{"compound": "(NH4)2Se4", "space_group": "C2, no. 5", "method": "DD-RSH-CAM with spin-orbit coupling", "calculated excess of the least direct gap over the band gap by DD-RSH-CAM [eV]": 0.00}
{"compound": "KAg3BaS3", "space_group": "P-6c2", "method": "r2SCAN+rVV10", "net magnetic moment [μB/atom]": 0.00}
{"compound": "defect chalcopyrite HgGa2S4", "space_group": "I-4, no. 82", "method": "hybrid DFT (HSE06)", "calculated band gap [eV]": 2.70, "measured": "band gap 2.84 eV (defect chalcopyrite, 298 K)"}
{"compound": "NiMnSb2O6", "space_group": "P2_1/c, no. 14", "method": "DFT-PBE", "net magnetic moment [μB/atom]": 0.00}
{"compound": "K2SeBr6", "space_group": "Fm-3m, no. 225", "method": "r2SCAN+rVV10", "density [g/cm³]": 3.81, "energy above competing phases [meV/atom]": 8, "cohesive energy [eV/atom]": 2.50}
{"compound": "TiMnFeAl", "space_group": "F-43m, no. 216", "method": "DFT (r2SCAN)", "largest atomic moment [μB]": 3.27, "magnetisation [T]": 0.87, "size of the spin polarisation at Fermi level [%]": 15, "lead of parallel spins over the best other order [meV per magnetic atom]": 64}
{"compound": "rocksalt LiCl", "method": "DFT (r2SCAN)", "shear modulus [GPa]": 23.9, "Young's modulus [GPa]": 58, "measured": "shear modulus 19.3 GPa, Young's modulus 47.97 GPa (NaCl structure, polycrystal, 298 K, Voigt-Reuss-Hill average of single-crystal constants, from single-crystal elastic constants)"}
{"compound": "Hf8Pd11", "space_group": "C2/m, no. 12", "method": "DFT (r2SCAN)", "energy above competing phases [meV/atom]": 77, "states at Fermi level [per eV per atom]": 0.46}
{"compound": "TaNi2Ir", "space_group": "Cmcm, no. 63", "method": "DFT (r2SCAN)", "net magnetic moment [μB/atom]": 0.00}
{"compound": "CsAuSe3", "space_group": "C2/c", "system": "gap: HSE06, wavelength: 589, thickness: 500", "method": "r2SCAN+rVV10 with independent particles and HSE06's gap, where absorption reaches 1 per μm", "remark": "by direct transitions alone, 0.35 eV above the indirect gap", "photon energy at which absorption reaches 1 per μm [eV]": 2.09}
{"compound": "Sr3CoO5", "space_group": "P6_3mc, no. 186", "method": "r2SCAN+U", "calculated band gap [eV]": 1.43}
{"compound": "MnP4", "space_group": "C2/c, no. 15", "method": "DFT (r2SCAN)", "remark": "the magnetic order is undecided", "largest atomic moment [μB]": 1.21, "magnetisation [T]": 0.00, "size of the spin polarisation at Fermi level [%]": 0.0, "lead of parallel spins over the best other order [meV per magnetic atom]": -4}